Computed values

According to HSE06+D3(BJ), a Se vacancy near the interface of amorphous Al2O3 on monolayer WSe2 (1.6 Å into the monolayer WSe2 from interface 1, at a site bonded to 3 W) (remark: one site in one model; includes a wider rearrangement of the stack; this method missed its lab check) has a transition level above valence band of monolayer WSe2 (0/-1) of 1.23 eV, a transition level below conduction band of monolayer WSe2 (0/-1) of 0.52 eV, a transition level above valence band of amorphous Al2O3 (0/-1) of 3.66 eV and a transition level below conduction band of amorphous Al2O3 (0/-1) of 1.78 eV. According to HISS, a Se vacancy with added NH near the interface of amorphous HfO2 on monolayer WSe2 (1.6 Å from interface 1, on the WSe2 monolayer side) (remark: one site in one model; one charge is only metastable; the passivant doesn't stay bonded at the defect; the same calculation in HSE06 missed its lab check) has a transition level above valence band of monolayer WSe2 (+2/+1) of -0.27 eV and a transition level above valence band of monolayer WSe2 (+1/0) of -0.02 eV.